Calculated properties

Within SevenNet-0 (machine-learned potential), MgTi3Ni4 (space group R-3m) is found to have a lowest optical phonon at the zone centre (negative if imaginary) of 72.03 cm⁻¹.

Within SevenNet-0 (machine-learned potential), Fe3Pt12Cu (space group P4/mmm) (remark: not the ground state) is found to have a lowest optical phonon at the zone centre (negative if imaginary) of 39.65 cm⁻¹.

NbAlF5 (space group Immm) was studied in MACE-MPA-0 (machine-learned potential), where its lowest optical phonon at the zone centre (negative if imaginary) equals 36.67 cm⁻¹.

Within DFT-PBEsol, Pt4Zr4CN (space group C2/m) is found to have a lowest optical phonon at the zone centre (negative if imaginary) of -292.0 cm⁻¹.

Within MACE-MPA-0 (machine-learned potential), RbCuCrTe2 (space group I-4m2) is found to have a lowest optical phonon at the zone centre (negative if imaginary) of 51.42 cm⁻¹.

Within DFT-PBEsol, aluminum orthoniobate (space group P2/c) is found to have a lowest optical phonon at the zone centre (negative if imaginary) of 153.8 cm⁻¹, a mean electronic relative permittivity of 5.046 and a long-wavelength refractive index (mean over directions) of 2.246.

Within DFT-r2SCAN, SrSb4 (space group P2_1/c) is found to have a lowest optical phonon at the zone centre (negative if imaginary) of 25.68 cm⁻¹.

ZnRh2Se4 (space group C2/m) was studied in SevenNet-l3i5 (machine-learned potential), where its lowest optical phonon at the zone centre (negative if imaginary) equals 43.43 cm⁻¹.

Within MACE-MPA-0 (machine-learned potential), Sc3PtNi2 (space group P4/mmm) is found to have a lowest optical phonon at the zone centre (negative if imaginary) of 75.09 cm⁻¹.

Within rVV10, C24H12B2N4S4 (space group P-1) is found to have a lowest optical phonon at the zone centre (negative if imaginary) of 36.67 cm⁻¹.

BaSr2Lu2O6 (space group I4/mmm) was studied in r2SCAN+D3(BJ)-ATM, where its lowest optical phonon at the zone centre (negative if imaginary) equals -59.09 cm⁻¹, its mean electronic relative permittivity equals 3.742, its long-wavelength refractive index (mean over directions) equals 1.934 and its birefringence (extraordinary less ordinary index) equals 0.059.

Ta5CoRu5Pt (space group Imm2) was studied in SevenNet-l3i5 (machine-learned potential), where its lowest optical phonon at the zone centre (negative if imaginary) equals 39.32 cm⁻¹.